First-principles data

Hf2TiS6 in C2/m, -1% biaxial strain in the (001) plane
functional: PBE+D3(BJ)
remark: doubtful: the gap is so narrow that the bands may be inverted
orientationally averaged effective hole mass (harmonic average): 0.341 m_e

W5Mo3 in P2, at 16 GPa
functional: AM05
cell volume per atom: 15 Å³ per atom